DFT results

Crystal & Space group & Case & Method & Remark & Result \\
\hline
gas-phase reaction WF6 + Si(OCH3)(OSiH3)3 → W(OSi(OSiH3)3)F5 + CH3F & - & second reactant: a molecular model of a methoxy group; surface modeled: silica & PW6B95-D3(BJ)//ωB97X-D3(BJ) & not checked against measurements & activation enthalpy at 298 K relative to the separated reactants on the singlet surface 206.6 kJ mol⁻¹ \\
tetragonal (P42/nmc) ZrO$_2$:Mg with Mg at a cation-site fraction of 3.12% and compensating V_O at an O-site fraction of 1.56% & - & film constrained in plane to the (001) net of the polar phase, biaxially strained by 0%, own lowest-energy orientation, alloy modeled by one Zr$_{31}$MgO$_{63}$ SQS & DFT-r2SCAN & not checked against measurements & short lattice constant of the pseudocubic cell 5.070 Å; second-longest pseudocubic lattice parameter 5.089 Å; longest pseudocubic lattice constant 5.277 Å \\
beta-silicon carbide & - & substitutional Cl on the C site, 3C polytype, charge +2, spin 1/2, about Td symmetry, nucleus: Si with 4 C at 1.87 to 1.90 Å, 3.13 Å from the atom with the most spin, mean of 12 alike & DD-PBE0 on HSE06 geometries & the cell is far too small for this state; the isotropic part lacks core polarization & A$_{iso}$(²⁹Si) -1.09 MHz; ²⁹Si anisotropic hyperfine parameter b (with A∥ = a + 2b) -0.73 MHz \\
iPrOH adsorbed on bare rutile SnO2(110) & - & non-dissociative adsorption, θ = 0.78 nm⁻² & RPBE-D3//r2SCAN+rVV10 & depends on the slab's thickness & adsorbate binding energy E$_b$ (more negative = stronger binding) -1.58 eV \\
near-interface Si_C defect in SiO$_2$/4H-SiC(11$\bar{2}$0) & - & 0.3 Å into the 4H-SiC from interface 2, at a site bonded to 1 O + 3 Si & DFT-r2SCAN & one site in one model; shallow levels aren't counted; includes a wider rearrangement of the stack; its depth differs with its charge & most stable defect charge state at the valence-band edge of 4H-SiC 2 e; defect charge state with the Fermi level at the conduction band edge of 4H-SiC 0.00 e \\
the reaction CF2CO* → CFCO* + F* on Ru(0001) & - & - & harmonic transition-state theory on optB88-vdW//rev-vdW-DF2 & the same calculation in rev-vdW-DF2 missed its lab check on barriers & log10(k$_f$/s⁻¹) at 200 °C 9.6; log10(k$_f$/s⁻¹) at 300 °C 10.2; log10(k$_f$/s⁻¹) at 400 °C 10.6; log10 of the reverse reaction rate per site in s⁻¹ at unit coverages and 300 °C 2.8; log10 γ at 300 °C, γ = reaction probability per gas-surface collision 0.0 \\
the gas-phase reaction Zr(N(CH3)2)3Cp → Zr(N(CH3)2)2Cp + N(CH3)2 & - & - & a collision-limit estimate on ωB97M-V//PBE0-D3(BJ) with Lindemann falloff & not checked against measurements & upper bound on the rate constant as log10(k/s⁻¹), 300 °C, 100 Pa N$_2$ -11.4 \\
amorphous phase of InGaZnO$_4$ (3 K/ps quench) & - & In atom (neighbours O at 2.10, 2.17, 2.20, 2.20 and 2.48 Å; nearest metal Ga at 2.93 Å; 1.89 Å from the defect) at an O vacancy (charge +1; the missing O was bonded to 2 In and 1 Ga; nearest metals Ga at 1.7 Å, In at 1.9 Å, In at 2.4 Å, Zn at 3.2 Å and Zn at 3.3 Å) & DFT-r2SCAN & not checked against measurements; a learned potential made the glass; this method's Ga and In couplings were 30 to 70% too small in two measured radicals; the isotropic part lacks core polarization; this form is never the stable one in HSE06 & isotropic ¹¹⁵In HFCC 1035 MHz; ¹¹⁵In HFCC (smallest-magnitude principal component) 976 MHz; ¹¹⁵In hyperfine interaction along the principal axis of second-strongest coupling 982 MHz; largest-magnitude principal value of the ¹¹⁵In hyperfine tensor 1147 MHz \\
ion-pair production in the gas phase (e + ClO$_3$F → ClO$_3$⁺ + F⁻ + e) & - & - & r2SCAN-D4//ωB97X-D3(BJ) & not checked against measurements & minimum energy thermochemically required for the reaction at 0 K 10.42 eV \\
amorphous SiO$_2$ surface at a coverage of 4.1 F atoms per nm² & - & surface O atom (bonded to Si, and to B of the adsorbate; level with the adsorbate-free surface's top heavy atom) beside reacted BCl3 (split into BCl2 (on O) and Cl (on Si)), coverage = 0.69/nm2 & r2SCAN ΔSCF on r2SCAN+rVV10 geometries & its lab check passed, but had no case like this; one small patch, and a learned potential made the glass; the surface is metastable, as it has a lower form; other products may be lower & O 1s XPS binding energy referred to the vacuum level of the surface before adsorption and calibrated to a single measured peak 539.28 eV; ΔBE(O 1s) vs. the substrate peak 0.48 eV; O 1s initial-state shift vs. the substrate line 0.35 eV; O 1s final-state shift vs. the substrate line 0.13 eV \\
hydrolytic Si–O bond scission in water for the SiH(OSiH$_3$)$_2$–OSiH$_3$ cluster model of hydrogen silsesquioxane (HSQ) & - & 3 additional explicit water molecules, pure water, associative mechanism & LC-ωPBE-D3(BJ)/SMD//B3LYP-D4 & this method missed its lab check & ΔG of the reactant complex vs. separated reactants (25 °C) 28.5 kJ mol⁻¹; ΔG$_{TS1}$ relative to the sum of the isolated reactants (Si–O bond making, T = 25 °C) 61.7 kJ mol⁻¹; ΔG of the first intermediate (adduct) vs. separated reactants at 25 °C 59.8 kJ mol⁻¹; G(INT2, adduct) − G(separated reactants) at 25 °C 85.5 kJ mol⁻¹; free energy of the product complex with respect to the isolated reactants at 25 °C 31.2 kJ mol⁻¹ \\
Ta solute at the Σ11 (332)/[1$\bar{1}$0] symmetrical tilt grain boundary of bcc Mo & - & Mo-site substitution, d = 1.9 Å from the GB plane, GB area per solute 0.93 nm² & DFT-r2SCAN & this method missed its lab check & impurity segregation energy with respect to the substitutional position in bulk Mo (negative = attractive) 0.33 eV \\
Cu_i in amorphous LaAlO$_3$ & - & for q = -1, averaged over cells with only the lowest-energy site of each counted & DFT-r2SCAN & a learned potential made the glass & atoms-in-molecules (AIM) charge on Cu -0.59 e; total magnetic moment 0 μB \\
the gas-phase reaction Hdmap → CH3N(CH3)CH2CHCH2 + H2O & - & Hdmap: 1-dimethylamino-2-propanol & transition-state theory on PBE0-D3(BJ) with Lindemann falloff & the same calculation in ωB97M-V missed its lab check on main-group rates & lg(k/s⁻¹) at 300 °C in 100 Pa of N$_2$ -11.4 \\
a 4-layer stack of WSe2 in AbA BcB AbA BcB stacking & - & sites lettered from the bottom, anions in capitals, doped by two symmetric gates, carriers at 300 K, atoms held fixed, steps are vacuum above minus below, each extrapolated to the plane midway between the outermost atoms & DFT (LDA) & the same calculation in r2SCAN+rVV10 missed its lab check & potential step at an n-type carrier density of 3×10¹³ cm⁻² -49.2 mV \\
GaS monolayer, free-standing, with one top-side S point vacancy and one Al atom & - & adsorption geometry, approach from the underside & r2SCAN+rVV10 & this method missed its lab check & out-of-plane position relative to the sheet centre plane -4.14 Å \\
AlN(0001) with 3/4 ML NH$_2$ and 1/4 ML NH$_3$ on the top-layer Al atoms & - & reaction N-H* + Ru(C6H6)(chd) → N-Ru(C6H6)(chd·H)* (Ru(C6H6)(chd) = (benzene)(1,3-cyclohexadiene)ruthenium), surface cell area 1.00 nm² & ωB97M-V//r2SCAN+rVV10 & not checked against measurements; includes a surface proton's move; the polar slab has an unscreened field & energy change from isolated reactants to adsorbed products, surface annealed 0.66 eV \\
amorphous Ta2O5 with 4.7 OH per nm², carrying the product of O-H* + MoO2Cl2 → O-MoO2Cl* + HCl & - & H2 adsorbed, 1.27 nm² cell & r2SCAN+rVV10 & one patch of a glass that a learned potential made; the precursor's own reaction is doubtful; the reference surface relaxed to a lower form; the slab has a lower form & nearest molecule-to-surface H-H distance 2.09 Å; adsorbate net charge from Bader analysis 0.01 e \\
freestanding 1T-SnS$_2$ monolayer with one Cl adatom & - & - & rev-vdW-DF2 & - & preferred charge state when the Fermi level lies at the middle of the band gap 1 e \\
cluster of 3 Ni atoms on Si(111) with each top Si atom bonded to one CH$_3$ & - & lowest total energy among the structures sampled, no cluster-surface reaction & r2SCAN+rVV10 & this method missed its lab check; an atom lies within the surface; may include a change of the surface itself; the flat form isn't level & binding energy of one atom to the rest of the adsorbed cluster, relative to an isolated adatom (positive if bound) 1.92 eV \\
second intermediate in the aqueous cleavage of the Si-Si bond of SiH(SiH3)2-SiH3 (a cluster model of silicon) by OH⁻ & - & 3 further explicit waters, etchant at 1 mol/L, associative path; at this point: with the bond broken and a new group on the center & ωB97M-V/SMD//B3LYP-D4 & - & WBI(Si–Si_leaving) 0.03; IAO charge on the central Si atom 0.65 e; partial charge on the leaving silicon from intrinsic atomic orbital analysis -0.22 e; Wiberg bond order (WBO) of the new silicon–oxygen bond 0.74 \\
the reaction C2H5* → CH3CH* + H* on Si-terminated hexagonal MoSi2(10-11) & - & - & r2SCAN+rVV10//rev-vdW-DF2 & not checked against measurements & reaction energy for separately adsorbed reactants and products -0.14 eV \\
amorphous oxide of In and Zn in the atomic ratio 1:5 & - & O atom (of those within 4 Å) whose 1s level changes most at an O vacancy (charge +2) & LAK ΔSCF on r2SCAN geometries & not checked against measurements; a learned potential made the glass; some sites include a lasting rearrangement of the glass & site-to-site variation (1σ) in the O 1s core-level shift across 8 sites 0.53 eV \\
single V atom on freestanding monolayer h-BN with one B vacancy & - & - & RPBE on r2SCAN+rVV10 geometries & not checked against measurements; leaving the opening costs more & barrier to cross the sheet from its landing position 1.25 eV \\
gas-phase reaction PH2(OiPr) → PH2(OH) + propene & - & - & transition-state theory on PBE0-D3(BJ) & not checked against measurements & log10 of the first-order rate coefficient at the high-pressure limit, in s⁻¹, at 200 °C -12.1; log10 of the first-order rate coefficient at the high-pressure limit, in s⁻¹, at 300 °C -7.5; log10 of the first-order rate coefficient at the high-pressure limit, in s⁻¹, at 400 °C -4.3 \\
β-gallium(III) oxide & - & substitutional W on the Ga site, gallium site having 6 oxygen neighbours, mean distance 2.00 Å, excess of spin-up over spin-down worth 0 μB at charge +3 and 1 μB at charge +2 & HISS & such values missed their lab check & vertical emission energy for recombination of a conduction band electron with the defect in charge state +3 1.75 eV; vertical electron photoionization energy of the defect in charge state +2 4.23 eV \\
orthorhombic ScCuSi & Pnma & r²SCAN meta-GGA geometry, axes labelled c, a, b from longest to shortest & LAK + Boltzmann transport with a constant mean free path & the same calculation in r2SCAN missed its lab check & apparent carrier concentration from the magnitude of the mean Hall coefficient at 295 K 1.06 ×10²² cm⁻³; Hall mobility per nanometre of carrier mean free path (T = 295 K) 1.64 cm2/V·s \\
gas-phase reaction Nb(N(CH3)2)5 → Nb(N(CH3)2)4 + N(CH3)2 & - & - & a collision-limit estimate on ωB97M-V//PBE0-D3(BJ) with Lindemann falloff & not checked against measurements & upper bound on the rate constant as log10(k/s⁻¹), 300 °C, 100 Pa N$_2$ 1.8 \\
the gas-phase dissociation Al(acac)⁻ → Al⁻ + acac & - & acac: acetylacetonato & ωB97M-V//ωB97X-D3(BJ) & not checked against measurements & ΔE of dissociation at 0 K 5.48 eV \\
adsorbed CH$_2$CH on Rh(111) with preadsorbed C at 4.0 atoms/nm² & - & supercell area of 1.01 nm² & optB88-vdW//rev-vdW-DF2 & the same calculation in rev-vdW-DF2 missed its lab check on clean surfaces & formation energy w.r.t. CH$_4$(g) + H$_2$(g) 1.85 eV; shift in adsorption energy vs. the clean surface (positive if weaker) 0.22 eV \\
In-doped ZnO (P63mc, 2.78% of Zn sites substituted, 1.2×10²¹ cm⁻³) & - & periodically doped with neutral impurities, r2SCAN cell parameters from before doping, excluding SOC & TASK on r2SCAN geometries & not checked against measurements & Fermi energy measured from the bottom of the conduction band 1.104 eV \\
bare (100) face of TiN & - & reaction [C2H5O]* + HfCl4 → Cl* + [C2H5O]HfCl3 at a full inhibitor layer of ethanol (bound by EtOH → C2H5O* + ½ H2; 6.7 per nm²), less one molecule per cell,, in-plane cell area 1.78 nm², pressure of the gas 10 Pa & transition-state theory on optB88-vdW//r2SCAN+rVV10 & not checked against measurements; in the adsorbed product the ligand only bridges to the surface; with estimated vibrations & −k$_B$ d ln k$_{des}$/d(1/T) of the gaseous product at 250 °C 1.45 eV; log10 k in s⁻¹ for the product desorption step at 250 °C 4.8 \\